Computed values

compound & case & functional & remark & solution energy (taking up rutile TiO2 and giving off monoclinic HfO2) [eV per Ti] & change on doping in the vacuum-level step (face near the dopants minus far face) [eV] \\
\hline
M-phase (P21/c) HfO2 (111) film with 6 layers of metal ions and vacuum on both sides & no adsorbates, 1 Ti_Hf per 49 Å² supercell, dopants in the outermost cation plane & r2SCAN+rVV10 & not checked against measurements & -0.012 & 0.25 \\